antiparallel bilayer of CdI2-type ZnCl2 on H-MoTe2 sliding from AbA BaC to AbA CbA stacking, atomic planes listed from the bottom, A/B/C for anions, layers strained to share one in-plane unit cell
functional: optB86b-vdW
remark: not checked against measurements
a: 3.526 Å
change in the electrostatic potential discontinuity, top-side minus bottom-side vacuum: 5.7 mV
2D ferroelectric polarization (half the magnitude of the out-of-plane dipole change per area on switching): 0.025 pC/m

an isolated pair of neutral Rb and I atoms, lowest electronic state found, classical scattering by the repulsive part of the potential, Rb striking I at rest, by laboratory energy
functional: scalar-relativistic r2SCAN
remark: not checked against measurements
stopping cross section due to elastic nuclear collisions at 167 eV: 474 eV Å²
stopping cross section due to elastic nuclear collisions at 502 eV: 847 eV Å²
stopping cross section due to elastic nuclear collisions at 1673 eV: 1510 eV Å²
stopping cross section due to elastic nuclear collisions at 5020 eV: 2370 eV Å²

GaN(0001) surface with 75% of the surface Ga sites terminated by OH and 25% by H$_2$O, band of the torsion of OH bonded to Ga (mixed with the Ga-O stretch of OH bonded to Ga; torsion of OH2 bonded to Ga; the highest in wavenumber of 4 such; one mode per cell), cell area 1.0 nm²
functional: r2SCAN+rVV10
remark: not checked against measurements; the slab has an unscreened polarization field
infrared intensity I$_⊥$ (per cell, field perpendicular to the surface plane): 38 km/mol

gallium-doped Hf$_{0.5}$Zr$_{0.5}$O$_2$ in the polar Pca2_1 phase, Ga on 6.25% of cation sites with compensating V_O on 1.56% of O sites, Hf$_{15}$Zr$_{15}$Ga$_2$O$_{63}$ SQS supercell, one configuration, matched to the polar phase's (001) plane at -1% biaxial strain, own lowest-energy orientation
functional: r2SCAN+rVV10
remark: not checked against measurements
smallest of the three pseudocubic lattice parameters: 4.977 Å
intermediate pseudocubic lattice parameter: 5.091 Å
longest pseudocubic lattice parameter: 5.191 Å

polar o-phase (Pca21) Hf$_{0.5}$Zr$_{0.5}$O$_2$ containing uncompensated O vacancies at a site concentration of 3.12%, unstressed, one Hf$_{16}$Zr$_{16}$O$_{62}$ special quasi-random structure, single-domain, long axis labelled 1, positive 3 along the polarization relative to the fluorite parent phase
functional: DFT-LDA
remark: not checked against measurements
stiffness coefficient C44: 91 GPa
stiffness coefficient C55: 98 GPa
stiffness coefficient C66: 137 GPa

dissociative ionization of gaseous SF$_5$Br into SF$_5$ + Br⁺ + 2 e⁻ by electron impact
functional: B2GP-PLYP-D3(BJ)//ωB97X-D3(BJ)
remark: not checked against measurements
thermodynamic energy threshold E$_{thr}$ at 0 K: 13.44 eV

β-Ga2O3 (C2/m), vacancy of O next to a vacancy of O, on the O site with 3 Ga neighbours at a mean 1.91 Å and the O site with 3 Ga neighbours at a mean 1.87 Å, net spin 1 μB at charge +3 and 0 μB at charge +2, in a metastable form at charge +3
functional: HSE06 hybrid DFT
remark: one charge is never the lowest (negative U); the pair isn't bound at some charges; such values missed their lab check
full width at half maximum of the emission band at 0 K for electron capture at charge +3: 0.52 eV

gaseous SiF4(NHMe2), name: (dimethylamine)tetrafluorosilicon
functional: ωB97M-V without VV10//ωB97X-D3(BJ)
remark: not checked against measurements
static electronic polarizability (α$_{xx}$ + α$_{yy}$ + α$_{zz}$)/3: 8.65 Å³